Calculated properties

CoIr2Pd2 (I4/mmm) by optPBE-vdW -> magnetic moment 0.19 μB/atom
tetragonal AsNiPt$_{5}$ (P4/mmm) by GGA-PBEsol -> magnetic moment 0.00 μB/atom
CdMnSi (P4/nmm), on the lattice of MgMnSi by HSE06 -> magnetic moment 1.27 μB/atom
cubic NiO$_{4}$Sr$_{3}$ (Pm$\bar{3}$m), on the lattice of Sr3PbO4 by HSE06 -> magnetic moment 0.25 μB/atom
L21 Fe$_{2}$MnSi by optPBE-vdW -> magnetic moment 0.75 μB/atom [observed: saturation moment per atom = 0.6 μB (L2_1, 5 K, bulk, prepared at 900 C)]
tetragonal Mn$_{2}$Mo$_{3}$Ni$_{3}$Pt$_{2}$ (P4/mmm) by v2-sregTM -> magnetic moment 0.82 μB/atom
hexagonal CsGdO$_{2}$ (P6$_{3}$/mmc), +3% biaxial strain in the (0001) plane by GGA-PBEsol -> magnetic moment 1.75 μB/atom
tetragonal MnN (manganese mononitride) (I4/mmm) by PBEsol+SOC -> magnetic moment 0.00 μB/atom
FePt4Ni4 (I4/mmm), -1.6% uniaxial strain along [100] by vdW-DF2 -> magnetic moment 0.72 μB/atom
cubic Al$_{3}$Pu by LDA -> magnetic moment 0.00 μB/atom
trigonal CrF$_{6}$Pt (P$\bar{3}$1c) by r²SCAN -> magnetic moment 0.50 μB/atom
trigonal Ni$_{3}$Pt$_{2}$Rh (P3m1) by rMS-RPBEl -> magnetic moment 0.55 μB/atom
hexagonal MnNi$_{5}$ (P$\bar{6}$2m), -1.5% biaxial strain in the (0001) plane by HSE12s -> magnetic moment 1.60 μB/atom
Sr2FeTaO6 (P4/mmm), +3% biaxial strain in the (001) plane, other dimensions held by r²SCAN -> magnetic moment 0.49 μB/atom
NpSn3 (P4/mmm), +1% biaxial strain in the (100) plane by LDA -> magnetic moment 0.00 μB/atom
tetragonal MnAl (manganese aluminum) (P4/mmm), +3% uniaxial strain along [110] by BLYP -> magnetic moment 1.12 μB/atom